DFT results

Within r2SCAN+rVV10, Hg2TaBr6 (P-1) is found to have a formation energy of -0.80 eV/atom.

Within r2SCAN, K2W3Mo3Se6 (P-6) is found to have a formation energy of -0.74 eV/atom.